{"compound": "Y atom inserted into amorphous Zr₄₁Si₁₁N₄₈", "system": "seeded in the largest open-volume sites and relaxed, site-averaged", "method": "r²SCAN", "remark": "a learned potential made the glass", "Bader charge of Y at rest [e]": 1.80, "volume of the Bader basin of Y at its resting site [Å^3]": 14.7, "local magnetic moment of Y in the relaxed position [μ_B]": 0, "nearest-neighbour distance from Y at its equilibrium position [angstrom]": 2.26}
{"compound": "Y atom inserted into amorphous Ti₃₈B₂₅N₃₇", "system": "seeded in the largest open-volume sites and relaxed, site-averaged", "method": "r²SCAN", "remark": "a learned potential made the glass", "Bader charge of Y at rest [e]": 1.87, "volume of the Bader basin of Y at its resting site [Å^3]": 13.3, "local magnetic moment of Y in the relaxed position [μ_B]": 0, "nearest-neighbour distance from Y at its equilibrium position [angstrom]": 2.24}
{"compound": "hafnium(IV) silicate (HfSiO₄)", "space_group": "I4₁/amd, no. 141", "system": "Hᵢ-Y_Hf associate, charge 0, atom: Y with 8 O at 2.15 to 2.40 Å and 1 H at 2.53 Å, part of the defect", "method": "r²SCAN", "ground-state Bader charge of Y [e]": 2.28}
{"compound": "substitutional yttrium on an ruthenium site in a-Ru₄₆W₂₈N₂₆", "system": "sample mean, one value per site", "method": "r²SCAN", "remark": "a learned potential made the glass", "Bader charge of Y [e]": 1.60, "atomic volume of Y from Bader analysis [Å^3]": 12.3, "μ(Y) [μ_B]": 0, "shortest Y–X distance (X = any atom) [angstrom]": 2.20}
{"compound": "monoclinic ZrO2", "space_group": "P21/c", "system": "Cl on O's site next to Y on Zr's site, charge 0, on the O site with 3 Zr at 2.05 to 2.16 Å, atom: Y with 6 O at 2.17 to 2.35 Å and 1 Cl at 2.69 Å, part of the defect", "method": "r²SCAN", "ground-state Bader charge of Y [e]": 2.22}
{"compound": "an extra Y atom in amorphous W2C", "system": "relaxed from the largest voids, mean over sites", "method": "r²SCAN", "remark": "a learned potential made the glass", "Bader charge of Y at rest [e]": 1.57, "volume of the Bader basin of Y at its resting site [Å^3]": 12.7, "local magnetic moment of Y in the relaxed position [μ_B]": 0, "nearest-neighbour distance from Y at its equilibrium position [angstrom]": 2.29}
{"compound": "cubic Y2O3", "space_group": "Ia-3", "system": "F on O's site next to Ge on Y's site, charge 0, on the Y site with 6 O at 2.28 Å, atom: Y with 5 O at 2.23 to 2.32 Å and 1 F at 2.25 Å, 2.2 Å from the defect", "method": "r²SCAN", "ground-state Bader charge of Y [e]": 2.21, "Δq_Bader(Y) relative to the pristine bulk [e]": 0.01}
{"compound": "an extra Y atom in amorphous ZrO2", "system": "charge +3, mean over cells' lowest sites", "method": "r²SCAN", "remark": "a learned potential made the glass", "Bader charge of Y [e]": 2.25, "net spin moment [μ_B]": 0.0}
{"compound": "titanium aluminum nitride (Ti₂AlN)", "space_group": "P6₃/mmc, no. 194", "system": "point defect Y_Al", "method": "r²SCAN", "Bader charge on Y [e]": 0.71, "Y magnetic moment [μ_B]": 0, "Ω_rel [Å^3]": 10.7, "shortest yttrium-titanium distance [angstrom]": 2.89, "shortest yttrium-aluminum distance [angstrom]": 3.04}
{"compound": "ZrSi2", "space_group": "Cmcm", "system": "Y migration by the vacancy mechanism, on Zr's site, paired with a vacancy of Zr, axes c < a < b", "method": "r²SCAN", "net atomic charge of Y from Bader analysis, lowest-energy state [e]": 1.49, "m_Y, lowest-energy state [μ_B]": 0, "relaxation volume Ω_rel of the lowest-energy state [Å^3]": -0.6, "minimum Y-Si distance in the ground state [angstrom]": 2.78, "minimum Y-Zr distance in the ground state [angstrom]": 3.61}